Simulation summary

* MnCa<sub>2</sub>Br<sub>6</sub>, ultrathin sheet: r²SCAN lattice parameter a 4.112 Å, unit-cell edge length b 21.43 Å, thickness between the outermost atoms 3.195 Å
* Zr2PdS4 (space group I41/amd): PBEsol lattice parameter a 7.369 Å, cell parameter along the c axis 10.42 Å
* Si6C5Ge (space group Pm): r²SCAN lattice parameter a 5.616 Å, unit-cell edge length b 3.159 Å, cell parameter along the c axis 7.941 Å, cell angle beta (conventional cell) 90.17 degrees
* Zr<sub>4</sub>N<sub>3</sub> (space group #139): r²SCAN lattice parameter a 4.579 Å, cell parameter along the c axis 9.250 Å